With PET-OMat-S (machine-learned potential), we obtain for Pd$_4$InSn$_2$Sb (Pmm2, no. 25) an atomic volume of 19 A^3/atom.